Calculated properties

MACE-MPA-0+D3(BJ) (machine-learned potential) predicts that the (110) chalcopyrite lithium indium telluride surface (#122) (11.5 Å film) has a surface energy σ of 0.44 J m-2.
DFT (PBEsol) gives the (110) beta-gallium nitride surface (14.6 Å film) a surface energy σ of 1.94 J m-2.
DFT (PBEsol) gives the (0001) trigonal TaGeSi surface (#153) (6.6 Å film) a surface energy σ of 2.30 J m-2.
r2SCAN+SOC gives the (100) surface of alpha-ThSi2-type LaSi2 (I41/amd) (4.3 Å film) (remark: doubtful: it includes the strain energy of another functional's geometry) a surface energy σ of 1.09 J m-2.
DFT (PBEsol) gives the (11-20) rhombohedral ordered Mg0.5Cd0.5Te surface (#160) (7.0 Å film) a surface energy σ of 0.37 J m-2.
DFT (PBEsol) predicts that the (010) surface of monoclinic NaOH (P21/m) (10.1 Å film) has a surface energy σ of 0.41 J m-2.
PET-OMat-S (machine-learned potential) predicts that the (11-20) rhombohedral AgAl surface (#166) (8.9 Å film) has a surface energy σ of 0.83 J m-2.
PET-OMat-S (machine-learned potential) predicts that the (001) surface of rammelsbergite (NiAs2) (Pnnm) (5.4 Å film) has a surface energy σ of 0.97 J m-2.
DFT (PBE) predicts that the (110) cubic ordered Ta0.25Nb0.75 surface (#225) (6.9 Å film) (remark: doubtful: it includes the strain energy of another functional's geometry) has a surface energy σ of 2.13 J m-2.
optB86b-vdW gives the (100) beta-tin surface (17.5 Å film) (remark: doubtful: it includes the strain energy of another functional's geometry) a surface energy σ of 0.61 J m-2. Experiment gives Sn (I41/amd) a mean surface energy of 0.685 J/m² (at the melting point).
DFT (PBE) gives the (100) surface of PtGe2 (Pnnm) (11.7 Å film) a surface energy σ of 1.40 J m-2.
DFT (PBEsol) predicts that the (10-10) hexagonal MgScPtSi surface (#186) (3.7 Å film) has a surface energy σ of 1.65 J m-2.
MEAM (force field) gives the (11-20) rhombohedral NiPt surface (#166) (8.1 Å film) a surface energy σ of 2.10 J m-2.
DFT-LDA predicts that a (100)-oriented surface of tetragonal gallium antimonide (GaSb) (#119) (10.9 Å film) (remark: doubtful: it includes the strain energy of another functional's geometry) has a surface energy σ of 0.55 J m-2.
r2SCAN meta-GGA gives a (110)-oriented surface of orthorhombic lithium metasilicate (Li2SiO3) (#36) (4.6 Å film) a surface energy σ of 1.68 J m-2.
PBE+D3(BJ) predicts that the (11-20) surface of In2GaAs3 (P3m1) (4.2 Å film) (remark: doubtful: it includes the strain energy of another functional's geometry) has a surface energy σ of 0.56 J m-2.
PBE+D4 gives the (11-20) rhombohedral ordered NaCl0.5Br0.5 surface (#166) (8.0 Å film) (remark: doubtful: it includes the strain energy of another functional's geometry) a surface energy σ of 0.41 J m-2.
r2SCAN meta-GGA predicts that the (010) surface of Pt2S2SeTe (Cm) (7.5 Å film) (remark: doubtful: it includes the strain energy of another functional's geometry) has a surface energy σ of 1.06 J m-2.
r2SCAN meta-GGA gives the (10-10) surface of W2Ni3Si (P63/mmc) (12.3 Å film) (remark: doubtful: it includes the strain energy of another functional's geometry) a surface energy σ of 3.17 J m-2.
DFT (PBE) predicts that the (110) tetragonal VMnN surface (#109) (7.0 Å film) has a surface energy σ of 2.18 J m-2.
r2SCAN meta-GGA predicts that the (110) tetragonal ZrTi2N2O surface (#107) (6.6 Å film) has a surface energy σ of 1.32 J m-2.
PET-OMat-S (machine-learned potential) predicts that the (100) surface of IrCoGeSi (P21) (4.6 Å film) has a surface energy σ of 1.26 J m-2.
SevenNet-l3i5 (machine-learned potential) gives the (110) surface of KNaLi2Te2 (Pmma) (4.6 Å film) a surface energy σ of 0.25 J m-2.
RPBE predicts that the (111) bcc thallium surface (12.6 Å film) (remark: doubtful: it includes the strain energy of another functional's geometry) has a surface energy σ of 0.13 J m-2. In the lab, Tl (phase not stated) shows a mean surface energy of 0.56 J/m² (553 K).